{"formula": "Ge2KO6Sc", "sg": "C2/c", "case": "wavelength: 589", "xc": "HSE06 with independent particles, at long wavelengths", "independent-particle refractive index n(λ → ∞) from the HSE06 band structure": 1.73, "HSE06 independent-particle birefringence in the long-wavelength limit": 0.043}
{"formula": "magnesium zinc oxide (MgZn3O4)", "sg": "Pmn2_1", "case": "wavelength: 248", "xc": "HSE06 with independent particles, at long wavelengths", "independent-particle refractive index n(λ → ∞) from the HSE06 band structure": 1.79, "HSE06 independent-particle birefringence in the long-wavelength limit": 0.009}
{"formula": "thallium yttrium copper sulfide (TlY2CuS4)", "sg": "Cmcm", "case": "wavelength: 225", "xc": "HSE06 with independent particles, at long wavelengths", "independent-particle refractive index n(λ → ∞) from the HSE06 band structure": 2.51, "HSE06 independent-particle birefringence in the long-wavelength limit": 0.034}
{"formula": "cesium manganese fluoride (Cs3MnF7)", "sg": "P4/mbm", "case": "wavelength: 193", "xc": "HSE06 with independent particles, at long wavelengths", "independent-particle refractive index n(λ → ∞) from the HSE06 band structure": 1.57, "HSE06 independent-particle birefringence in the long-wavelength limit": 0.005}